{"formula": "oxygen vacancy (V_O) close to the interface between amorphous Al2O3 and amorphous SiO2", "case": "1.2 Å into the amorphous Al2O3 from interface 2, at a site bonded to 2 Al", "xc": "HSE", "remark": "one site in one model; a metastable level; this method missed its lab check; includes rebonding", "vertical level above valence band of amorphous Al2O3 (charge +1 to 0) [eV]": 3.89, "relaxation energy after the vertical transition (charge +1 to 0) [eV]": 1.61, "vertical level above valence band of amorphous Al2O3 (charge 0 to +1) [eV]": 0.75, "relaxation energy after the vertical transition (charge 0 to +1) [eV]": 1.53, "mass-weighted displacement ΔQ between the charge states (+1/0) [amu^½ Å]": 3.0}